DFT results

* monoclinic Ni₄CuSi (C2/m): DFT (r2SCAN) elastic tensor component C44 121 GPa, elastic tensor component C55 84.4 GPa, elastic tensor component C66 81.9 GPa, elastic tensor component C15 -44.6 GPa, elastic tensor component C25 -23.0 GPa, elastic tensor component C35 61.7 GPa
* monoclinic Na₃BiMg₂O₆ (C2/m): DFT (r2SCAN) elastic tensor component C11 225 GPa, elastic tensor component C12 62.0 GPa, elastic tensor component C13 38.3 GPa, elastic tensor component C22 225 GPa, elastic tensor component C23 39.1 GPa, elastic tensor component C33 178 GPa